First-principles data

According to hybrid DFT (HSE06), a fluorine dopant on a sulfur site in monoclinic W2SeS3 [Pm, No. 6] (1b site (-0.0, 0.5, 0.75)) has a (1+/0) donor level above the valence band of 0.76 eV, a donor ionization energy (1+/0) of 0.78 eV, an acceptor ionization energy (0/1-) of 1.36 eV and a (0/1-) acceptor level below the conduction band of 0.18 eV.
According to DFT (r2SCAN), monoclinic Cu2HgSiTe2S2 [C2, No. 5] has a per-axis rms displacement of Cu atoms from equilibrium at 0 K of 0.054 Å, a per-axis rms displacement of Hg atoms from equilibrium at 0 K of 0.044 Å, a per-axis rms displacement of Si atoms from equilibrium at 0 K of 0.049 Å, a per-axis rms displacement of Te atoms from equilibrium at 0 K of 0.038 Å and a per-axis rms displacement of S atoms from equilibrium at 0 K of 0.051 Å.
At the DFT (r2SCAN) level, cubic Na6(SO4)2ClF [Fm-3m, No. 225] (at T = 300 K) shows a lattice thermal conductivity κ_L of 2.0 W/(m·K), a lattice thermal conductivity without isotope scattering of 2.0 W/(m·K), a lattice thermal conductivity κ_L for 100 nm grains of 1.8 W/(m·K), a phonon thermal diffusivity D_ph of 0.88 mm²/s and a C_v-weighted anharmonic phonon linewidth as % of frequency of 3.0.
At the DFT (r2SCAN) level, tetragonal MnIrPtAl [I-4m2, No. 119] shows an EFG tensor eigenvalue V_zz for Ir of 15.8 ×10²¹ V/m² and an Ir quadrupolar asymmetry parameter η_Q of 0.00.
At the DFT (r2SCAN) level, the 197Au Mössbauer spectrum of rhombohedral Ir2AuSi4 [R-3m, No. 166] shows a Mössbauer quadrupole splitting of gold of -3.38 mm/s, an EFG tensor eigenvalue V_zz for Au of -31.9 ×10²¹ V/m² and an Au quadrupolar asymmetry parameter η_Q of 0.00.
According to DFT (r2SCAN), MnN [F-43m] (remark: With all its spins parallel, the crystal lies 151 meV per spin above this order in r2SCAN, which is far more than in the model. So its spins don't follow the model, and none of these values can be relied on) has a T_CW of 289 K.
At the DFT (r2SCAN) level, VPd5Au2 [I4/mmm] shows an abs(C_Q) for Au of 32.8 MHz and a highest zero-field quadrupole resonance frequency of the Au nuclei of 16.4 MHz.
According to r2SCAN+SOC, CrNi3Pd12 [P4/mmm] has an orbital moment of Cr for c-axis magnetisation of 0.027 Bohr magnetons and a Cr orbital moment for magnetization along the a axis of 0.030 Bohr magnetons.
At the r2SCAN+rVV10 shifted to the HSE06 gap level, C12H30I4N2 [C2/m] shows an Abbe no. of 2.8.
At the r2SCAN+rVV10 level, I41/amd HfSiO4(101) on Fd-3m C(100) shows a shortest interatomic distance across the interface of 1.23 Å.
According to r2SCAN+rVV10, tetragonal Rb3Pa2S5Cl2 [I4/mmm, No. 139] has a mean net atomic charge of Rb from Bader analysis of 0.86 e, a mean net atomic charge of Pa from Bader analysis of 2.34 e, a mean net atomic charge of S from Bader analysis of -1.14 e and a mean net atomic charge of Cl from Bader analysis of -0.77 e.
At the r2SCAN with HSE06 band edges level, a nitrogen dopant on an oxygen site in cubic Mg6TiO8 [Fm-3m, No. 225] (at (0.23, 0, 0) on a 24e lattice site) shows an unpaired electron number in the q = +3 state of 0.00.
At the DFT (r2SCAN) level, the 193Ir Mössbauer spectrum of rhombohedral SrRh2IrGa4 [R-3m, No. 166] shows a Mössbauer quadrupole splitting of iridium of -0.60 mm/s, an EFG tensor eigenvalue V_zz for Ir of -3.91 ×10²¹ V/m² and an Ir quadrupolar asymmetry parameter η_Q of 0.00.
At the r2SCAN with HSE06 band edges level, Na on Si's site in zinc-blende GeSi [F-43m] shows an unpaired electron number in the q = -3 state of 0.00.
At the r2SCAN+SOC level, orthorhombic Ni4CuZn [Cmmm, No. 65] shows a magnetic anisotropy constant K of 0.46 MJ/m³ and a magnetocrystalline anisotropy energy of 0.047 meV per magnetic atom.
According to r2SCAN+SOC, tetragonal Fe2CoPd9 [P4/mmm, No. 123] has a magnetic anisotropy constant K of 0.44 MJ/m³, a magnetocrystalline anisotropy energy of 0.16 meV per magnetic atom, a μ₀H_K of 1.3 T, a κ (magnetic hardness) of 0.90 and a theoretical maximum energy product of 134 kJ/m³.